{"compound": "Ba2 Co1 La2 O12 Te2", "space_group": "R-3", "system": "neutral Co-on-La antisite defect (Co_{La}), 38-atom cell, from the pure elements", "method": "r2SCAN+rVV10", "remark": "doubtful: it includes the strain energy of another functional's geometry", "defect formation energy [eV]": 9.54}
{"compound": "TiHfTaSe6", "space_group": "P1", "system": "neutral Ta vacancy, 36-atom cell, from the pure elements", "method": "HSE06+D3(BJ)", "remark": "doubtful: it includes the strain energy of another functional's geometry", "defect formation energy [eV]": 3.69}
{"compound": "As3 Ga7 P3 Sb1", "space_group": "Cm", "system": "neutral As self-interstitial (As_{i}), 42-atom cell, from the pure elements", "method": "PET-OMat-S+D3(BJ) (machine-learned potential)", "defect formation energy [eV]": 2.55}
{"compound": "Mo1 Pd6 Ti1", "space_group": "Pmm2", "system": "neutral Ti vacancy defect (Vac_{Ti}), 32-atom cell, from the pure elements", "method": "PET-OMat-S (machine-learned potential)", "defect formation energy [eV]": 3.46}
{"compound": "MgYSn2", "space_group": "I-42m", "system": "neutral Mg-on-Y antisite (12-fold site), 32-atom cell, from the pure elements", "method": "DFT-HSE06", "remark": "doubtful: it includes the strain energy of another functional's geometry", "defect formation energy [eV]": 2.46}
{"compound": "ScPbIO6", "space_group": "P312", "system": "neutral Sc interstitial, 27-atom cell, from the pure elements", "method": "DFT-PBEsol", "defect formation energy [eV]": -5.57}
{"compound": "Ni12 P5", "space_group": "P-1", "system": "neutral Ni vacancy defect (Vac_{Ni}) (12-fold site), 34-atom cell, P-rich", "method": "DFT-PBEsol", "defect formation energy [eV]": -0.07}
{"compound": "Al5 Ta4", "space_group": "I4/mmm", "system": "neutral Ta vacancy defect (Vac_{Ta}), 27-atom cell, Ta-rich", "method": "PET-OMat-S (machine-learned potential)", "defect formation energy [eV]": 1.90}
{"compound": "Ba1 P1 Pd1", "space_group": "P-6m2", "system": "neutral Ba self-interstitial (Ba_{i}), 24-atom cell, from the pure elements", "method": "DFT-PBEsol", "defect formation energy [eV]": 2.43}
{"compound": "Pd1 Si2 Y3 Zn3", "space_group": "P31m", "system": "neutral Si vacancy defect (Vac_{Si}), 27-atom cell, from the pure elements", "method": "PET-MAD-S 1.6 (machine-learned potential)", "defect formation energy [eV]": 2.37}
{"compound": "Br3 Hg2 Te1", "space_group": "P2_1/c", "system": "neutral Te-on-Hg antisite defect (Te_{Hg}) (4-fold site), 24-atom cell, from the pure elements", "method": "rVV10", "defect formation energy [eV]": 1.06}
{"compound": "Bi2 Fe1 O6 Ti1", "space_group": "R3", "system": "neutral Bi vacancy defect (Vac_{Bi}) (site 1 of 2), 30-atom cell, from the pure elements", "method": "DFT-PBEsol", "defect formation energy [eV]": 0.07}
{"compound": "As2 Ga3 In3 P4", "space_group": "Pmm2", "system": "neutral interstitial O (O_{i}), 24-atom cell, from the pure elements", "method": "vdW-DF-cx", "remark": "doubtful: it includes the strain energy of another functional's geometry", "defect formation energy [eV]": -1.73}
{"compound": "Ca3Pt7Cu2", "space_group": "C2/m", "system": "neutral Ca vacancy (16-fold site), 36-atom cell, from the pure elements", "method": "optB88-vdW", "remark": "doubtful: it includes the strain energy of another functional's geometry", "defect formation energy [eV]": 3.55}
{"compound": "Ca1 Cs2 F6 Mn1", "space_group": "Fm-3m", "system": "neutral Cs vacancy defect (Vac_{Cs}), 30-atom cell, from the pure elements", "method": "DFT (LDA)", "remark": "doubtful: it includes the strain energy of another functional's geometry", "defect formation energy [eV]": 4.00}
{"compound": "Al1 N6 Sc4 Y1", "space_group": "Pmm2", "system": "neutral N vacancy defect (Vac_{N}) (site 2 of 6), 48-atom cell, from the pure elements", "method": "DFT-HSE06", "remark": "doubtful: it includes the strain energy of another functional's geometry", "defect formation energy [eV]": 2.85}
{"compound": "Cd3 Se2 Te2 Zn1", "space_group": "Pmm2", "system": "neutral Te vacancy defect (Vac_{Te}) (next to 2 Cd and 2 Zn), 32-atom cell, from the pure elements", "method": "DFT-HSE06", "defect formation energy [eV]": 2.69}
{"compound": "Au2Cu2SnSb", "space_group": "I4mm", "system": "neutral Au vacancy (next to 1 Au, 4 Cu, 4 Sb and 1 Sn), 30-atom cell, from the pure elements", "method": "DFT-HSE06", "remark": "doubtful: it includes the strain energy of another functional's geometry", "defect formation energy [eV]": 0.64}
{"compound": "Ge3 Pt2 W1", "space_group": "Pmc2_1", "system": "neutral Ge self-interstitial (Ge_{i}), 24-atom cell, from the pure elements", "method": "DFT-r2SCAN", "defect formation energy [eV]": 5.13}
{"compound": "Cs2PtCl4", "space_group": "P4/mmm", "system": "neutral Cl vacancy, 28-atom cell, from the pure elements", "method": "PET-OMat-S (machine-learned potential)", "defect formation energy [eV]": 3.11}
{"compound": "Cu2 Ir1 Sc4 Zn1", "space_group": "R-3m", "system": "neutral Sc vacancy defect (Vac_{Sc}) (14-fold site), 32-atom cell, from the pure elements", "method": "DFT-r2SCAN", "defect formation energy [eV]": 2.91}
{"compound": "Al1 Hf1 In1 Ti1", "space_group": "P4mm", "system": "neutral In vacancy defect (Vac_{In}), 32-atom cell, from the pure elements", "method": "PET-OMAD-S (machine-learned potential)", "defect formation energy [eV]": 2.06}
{"compound": "Ge1 Ni3 Pt1 Si3", "space_group": "R3", "system": "neutral Pt vacancy defect (Vac_{Pt}), 32-atom cell, from the pure elements", "method": "mBEEF", "remark": "doubtful: it includes the strain energy of another functional's geometry", "defect formation energy [eV]": 1.52}
{"compound": "Ga1 Se2 Te1 Y4", "space_group": "P2/m", "system": "neutral Se-on-Ga antisite defect (Se_{Ga}), 32-atom cell, from the pure elements", "method": "DFT-PBEsol", "defect formation energy [eV]": -2.46}